DFT results

| compound | space group | case | theory | remark | result |
|---|---|---|---|---|---|
| ordered Hf0.5Zr0.5O2 | Pc, #7 | defect pair of substitutional Mg on the Hf site and substitutional Ti on the Hf site, polar o-phase, (001) planes stacked Hf/Zr/Hf/Zr, q = 0 | r²SCAN | such values missed their lab check | initial-state O 1s binding-energy shift from the perfect crystal (one atom 3.0 Å from the defect's centre) -0.44 eV; initial-state O 1s binding-energy shift from the perfect crystal (one atom 3.1 Å from the defect's centre) -0.39 eV; initial-state O 1s binding-energy shift from the perfect crystal (one atom 3.2 Å from the defect's centre, the lower in value of 2 sorts there) -0.11 eV; initial-state O 1s binding-energy shift from the perfect crystal (one atom 3.2 Å from the defect's centre, the higher in value of 2 sorts there) 2.50 eV; initial-state O 1s binding-energy shift from the perfect crystal (one atom 3.6 Å from the defect's centre) 0.52 eV; initial-state O 1s binding-energy shift from the perfect crystal (one atom 3.8 Å from the defect's centre) -0.33 eV |
| zircon-type HfO4Si | - | defect pair of substitutional N on the O site and substitutional P on the Si site, in the q = -2 charge state | r²SCAN | such values missed their lab check | initial-state O 1s binding-energy shift from the perfect crystal (one atom 3.5 Å from the defect's centre) -0.91 eV; initial-state O 1s binding-energy shift from the perfect crystal (one atom 3.7 Å from the defect's centre) -0.56 eV; initial-state O 1s binding-energy shift from the perfect crystal (one atom 4.3 Å from the defect's centre) -0.94 eV; initial-state O 1s binding-energy shift from the perfect crystal (one atom 4.6 Å from the defect's centre) -1.06 eV |
| ZrSiO4 | I41/amd | La on Zr's site next to interstitial H, charge 0 | r²SCAN | such values missed their lab check | initial-state O 1s binding-energy shift from the perfect crystal (one atom 1.3 Å from the defect's centre) 1.77 eV; initial-state O 1s binding-energy shift from the perfect crystal (one atom 1.9 Å from the defect's centre) -0.41 eV; initial-state O 1s binding-energy shift from the perfect crystal (one atom 2.3 Å from the defect's centre, the lower in value of 2 sorts there) -0.35 eV; initial-state O 1s binding-energy shift from the perfect crystal (one atom 2.3 Å from the defect's centre, the higher in value of 2 sorts there) -0.05 eV; initial-state O 1s binding-energy shift from the perfect crystal (one atom 3.0 Å from the defect's centre, the lower in value of 2 sorts there) 0.13 eV; initial-state O 1s binding-energy shift from the perfect crystal (one atom 3.0 Å from the defect's centre, the higher in value of 2 sorts there) 0.34 eV |
| cubic Sc2O3 | Ia-3 | Mg on Sc's site next to interstitial H, charge 0, on the Sc site with 6 O at 2.08 to 2.16 Å | r²SCAN | such values missed their lab check | initial-state O 1s binding-energy shift from the perfect crystal (one atom 1.4 Å from the defect's centre) 1.08 eV; initial-state O 1s binding-energy shift from the perfect crystal (one atom 1.6 Å from the defect's centre) 0.02 eV; initial-state O 1s binding-energy shift from the perfect crystal (one atom 2.5 Å from the defect's centre) -0.34 eV; initial-state O 1s binding-energy shift from the perfect crystal (one atom 2.6 Å from the defect's centre, the lower in value of 2 sorts there) -0.36 eV; initial-state O 1s binding-energy shift from the perfect crystal (one atom 2.6 Å from the defect's centre, the higher in value of 2 sorts there) -0.20 eV; initial-state O 1s binding-energy shift from the perfect crystal (one atom 2.8 Å from the defect's centre) -0.27 eV |
| monoclinic HfO2 | P21/c | C on O's site next to Ti on Hf's site, charge +2, on the O site with 3 Hf at 2.04 to 2.14 Å | r²SCAN | such values missed their lab check | initial-state O 1s binding-energy shift from the perfect crystal (one atom 1.7 Å from the defect's centre) 1.92 eV; initial-state O 1s binding-energy shift from the perfect crystal (one atom 1.8 Å from the defect's centre) 1.96 eV; initial-state O 1s binding-energy shift from the perfect crystal (one atom 2.3 Å from the defect's centre) 0.80 eV; initial-state O 1s binding-energy shift from the perfect crystal (one atom 2.6 Å from the defect's centre) 0.62 eV; initial-state O 1s binding-energy shift from the perfect crystal (one atom 2.9 Å from the defect's centre) 0.58 eV; initial-state O 1s binding-energy shift from the perfect crystal (one atom 3.1 Å from the defect's centre) 0.39 eV |
| β-Ga2O3 | C2/m, #12 | defect pair of substitutional Mg on the Ga site and a Ga interstitial, charge state 0, at the Ga site coordinated by 6 O at 1.94–2.08 Å | r²SCAN | such values missed their lab check | initial-state O 1s binding-energy shift from the perfect crystal (one atom 1.6 Å from the defect's centre) 0.57 eV; initial-state O 1s binding-energy shift from the perfect crystal (one atom 1.7 Å from the defect's centre) 0.57 eV; initial-state O 1s binding-energy shift from the perfect crystal (one atom 2.0 Å from the defect's centre) -0.73 eV; initial-state O 1s binding-energy shift from the perfect crystal (one atom 2.7 Å from the defect's centre, the lower in value of 2 sorts there) -0.67 eV; initial-state O 1s binding-energy shift from the perfect crystal (mean over 2 atoms 2.7 Å from the defect's centre, the higher in value of 2 sorts there) -0.29 eV; initial-state O 1s binding-energy shift from the perfect crystal (one atom 3.0 Å from the defect's centre) -0.44 eV |
| α-quartz GeO2 | P3121 | Al on Ge's site next to Y on Ge's site, charge 0 | r²SCAN | such values missed their lab check | initial-state O 1s binding-energy shift from the perfect crystal (one atom 3.1 Å from the defect's centre) -0.12 eV; initial-state O 1s binding-energy shift from the perfect crystal (one atom 3.2 Å from the defect's centre) -0.94 eV; initial-state O 1s binding-energy shift from the perfect crystal (one atom 3.8 Å from the defect's centre, the lower in value of 2 sorts there) -0.92 eV; initial-state O 1s binding-energy shift from the perfect crystal (one atom 3.8 Å from the defect's centre, the higher in value of 2 sorts there) 0.08 eV; initial-state O 1s binding-energy shift from the perfect crystal (one atom 3.9 Å from the defect's centre, the lower in value of 2 sorts there) 0.31 eV; initial-state O 1s binding-energy shift from the perfect crystal (one atom 3.9 Å from the defect's centre, the higher in value of 2 sorts there) 0.61 eV |
| anatase O2Ti | - | defect pair of substitutional Al on the Ti site and substitutional Y on the Ti site, in the q = -2 charge state | r²SCAN | such values missed their lab check | initial-state O 1s binding-energy shift from the perfect crystal (one atom 1.2 Å from the defect's centre) -0.79 eV; initial-state O 1s binding-energy shift from the perfect crystal (one atom 1.4 Å from the defect's centre) -0.72 eV; initial-state O 1s binding-energy shift from the perfect crystal (mean over 2 atoms 2.6 Å from the defect's centre) -0.38 eV; initial-state O 1s binding-energy shift from the perfect crystal (mean over 2 atoms 2.9 Å from the defect's centre) -0.36 eV; initial-state O 1s binding-energy shift from the perfect crystal (one atom 3.0 Å from the defect's centre) -0.58 eV; initial-state O 1s binding-energy shift from the perfect crystal (one atom 3.1 Å from the defect's centre) -0.41 eV |
| monoclinic O2Zr | - | substitutional Tc on the Zr site, in the q = +3 charge state | r²SCAN | such values missed their lab check | initial-state O 1s binding-energy shift from the perfect crystal (one atom 2.3 Å from the defect's centre) 0.59 eV; initial-state O 1s binding-energy shift from the perfect crystal (one atom 3.7 Å from the defect's centre) 0.49 eV; initial-state O 1s binding-energy shift from the perfect crystal (one atom 4.4 Å from the defect's centre) 0.71 eV |
| periclase (MgO) | - | defect pair of substitutional Ti on the Mg site and H at an interstitial site, in the q = +1 charge state | r²SCAN | such values missed their lab check | initial-state O 1s binding-energy shift from the perfect crystal (mean over 3 atoms 1.9 Å from the defect's centre) 0.94 eV; initial-state O 1s binding-energy shift from the perfect crystal (mean over 3 atoms 2.6 Å from the defect's centre) 0.99 eV; initial-state O 1s binding-energy shift from the perfect crystal (one atom 2.8 Å from the defect's centre) 0.44 eV |
| alpha-Al2O3 | - | defect pair of substitutional F on the O site and substitutional La on the Al site, in the q = +1 charge state | r²SCAN | such values missed their lab check | initial-state O 1s binding-energy shift from the perfect crystal (one atom 2.2 Å from the defect's centre) 0.12 eV; initial-state O 1s binding-energy shift from the perfect crystal (one atom 2.3 Å from the defect's centre, the lower in value of 2 sorts there) 0.03 eV; initial-state O 1s binding-energy shift from the perfect crystal (mean over 2 atoms 2.3 Å from the defect's centre, the higher in value of 2 sorts there) 0.11 eV; initial-state O 1s binding-energy shift from the perfect crystal (one atom 2.6 Å from the defect's centre) 0.66 eV; initial-state O 1s binding-energy shift from the perfect crystal (one atom 3.2 Å from the defect's centre) 0.00 eV; initial-state O 1s binding-energy shift from the perfect crystal (one atom 3.4 Å from the defect's centre, the 3rd highest in value of 3 sorts there) 0.34 eV |
| hexagonal La2O3 | P-3m1, #164 | defect pair of substitutional Hf on the La site and substitutional Zr on the La site, charge state +2, at the O site coordinated by 4 La at 2.37–2.45 Å | r²SCAN | such values missed their lab check | initial-state O 1s binding-energy shift from the perfect crystal (one atom 4.0 Å from the defect's centre) 0.45 eV; initial-state O 1s binding-energy shift from the perfect crystal (one atom 4.3 Å from the defect's centre) 0.54 eV |
| tetragonal SrTiO3 | I4/mcm | vanadium (V, which isn't a vacancy) on Ti's site, charge +1 | r²SCAN | such values missed their lab check | initial-state O 1s binding-energy shift from the perfect crystal (one atom 4.4 Å from the defect's centre) 0.08 eV |
| rhombohedral perovskite AlLaO3 | - | defect pair of substitutional Si on the Al site and a missing Al atom, in the q = -2 charge state | r²SCAN | such values missed their lab check | initial-state O 1s binding-energy shift from the perfect crystal (one atom 4.0 Å from the defect's centre) -0.90 eV |
| bixbyite In2O3 | Ia-3, #206 | defect pair of substitutional Mo on the In site and an O interstitial, charge state +3, at the In site coordinated by 6 O at 2.13–2.23 Å | r²SCAN | such values missed their lab check | initial-state O 1s binding-energy shift from the perfect crystal (one atom 2.9 Å from the defect's centre) 1.87 eV; initial-state O 1s binding-energy shift from the perfect crystal (one atom 3.5 Å from the defect's centre) 1.01 eV; initial-state O 1s binding-energy shift from the perfect crystal (one atom 3.6 Å from the defect's centre, the lower in value of 2 sorts there) 0.85 eV; initial-state O 1s binding-energy shift from the perfect crystal (one atom 3.6 Å from the defect's centre, the higher in value of 2 sorts there) 0.91 eV; initial-state O 1s binding-energy shift from the perfect crystal (one atom 4.0 Å from the defect's centre) 1.12 eV |
| cubic Y2O3 | Ia-3 | Si on Y's site next to Zr on Y's site, charge 0, on the Y site with 6 O at 2.25 to 2.33 Å | r²SCAN | such values missed their lab check | initial-state O 1s binding-energy shift from the perfect crystal (one atom 3.5 Å from the defect's centre) 0.28 eV; initial-state O 1s binding-energy shift from the perfect crystal (one atom 3.8 Å from the defect's centre) 0.26 eV; initial-state O 1s binding-energy shift from the perfect crystal (one atom 4.4 Å from the defect's centre) -0.05 eV; initial-state O 1s binding-energy shift from the perfect crystal (one atom 4.7 Å from the defect's centre) -0.03 eV; initial-state O 1s binding-energy shift from the perfect crystal (one atom 4.9 Å from the defect's centre) 0.17 eV |